PdFe2Pt [P4/mmm]
functional: HSE06
remark: doubtful: the cell and its end members may not have kept one structure
ΔE_mix vs. Pm-3m PtPd3 and Pm-3m PtFe3: -254.8 meV/atom